First-principles data

Compound  Symmetry  Theory  Result
Mn1 Ni4  Immm  DFT-r2SCAN  real relative permittivity (n² − k²) at 633 nm -8.9; ε″(633 nm) 23
Bi1 Ca2 Pd3  R-3m  DFT-r2SCAN  nearest-neighbour Pd–Bi distance 2.79 Å; nearest-neighbour Ca–Pd distance 3.29 Å
Br5 O1 Te7 W1  Pcca  r²SCAN+rVV10  net spin moment 0.00 μB per atom
Rb2 Se2 Te1 V1  C2/m  r²SCAN+rVV10  number of electrons in occupied 4p states per Rb atom 6.0; occupied Rb 4p band centre relative to the VBM -11.15 eV; number of electrons in occupied 3d states per V atom 3.8; occupied V 3d band centre relative to the VBM -2.01 eV; number of electrons in occupied 5s states per Te atom 1.8; occupied Te 5s band centre relative to the VBM -10.08 eV